- Br6 Rb2 Ta1 (No. 139): r²SCAN+rVV10 maximum magnetic moment on an individual atom 0.59 Bohr magnetons, saturation magnetization 0.00 T, energetic preference for ferromagnetism over the lowest-lying alternative ordering -8 meV per magnetic atom
- TlMgF3 (Pm-3m): DFT-r2SCAN E_f -3.07 eV atom⁻¹